Calculated properties

potassium gold selenide KAuSe (space group Cmcm), Zn-on-Au substitution (Zn_{Au}), 1/8 substitution
functional: r2SCAN
remark: doubtful: a missing or small moment may come from starting with too little spin, or none
substitution energy: 1.44 eV

iridium iodide IrI3 (space group C2/m)
functional: rVV10
cell volume per atom: 33.5 Å³ per atom

TiPt5 intermetallic (space group Cmmm)
functional: PBEsol
remark: without LO-TO splitting
ω_max(Γ): 235 cm⁻¹

Co4PtNi2 (space group R3m)
functional: PBEsol
remark: without LO-TO splitting
ω_max(Γ): 295 cm⁻¹

InSbSe (space group Pm), 2D slab, number of layers: 4
functional: HSE06+D3
remark: doubtful
VBM depth below vacuum: 4.15 eV

SiC (space group P3m1), N substituting for C (site 5 of 5), 1 in 20
functional: r2SCAN+D3(BJ)-ATM
remark: doubtful: it includes the strain energy of another functional's geometry
substitution energy: 0.12 eV

ordered InCl0.6I0.4 (space group C2/m), (100) surface plane, 6.3 Å thick layer
functional: HSE06
surface energy γ: 0.04 J m-2

MoVS3Se (space group Pmm2), neutral Mo-on-V antisite (next to 2 S and 4 Se), 24-atom cell, from the pure elements
functional: vdW-DF2
remark: doubtful: it includes the strain energy of another functional's geometry
formation energy: 0.22 eV

Hf2IrSi2, (100) film, about 8 Å thick (on the ordered crystal's own axes)
functional: vdW-DF2
work function: 4.69 eV

K2Ca2SbBi (space group P4mm)
functional: HSE06
computed largest energy gap near the Fermi level: 1.769 eV
computed E_LUMO − E_HOMO: 1.769 eV

rhenium chromium oxide ReCr2O6 (space group P42/mnm), (100) surface plane, 4.5 Å thick layer
functional: PBEsol+U
remark: doubtful: it includes the strain energy of another functional's geometry
surface energy γ: 1.70 J m-2

Pb2CGe (space group R3m), (11-20) surface plane, 6.1 Å thick layer
functional: r2SCAN
remark: doubtful
work function: 3.29 eV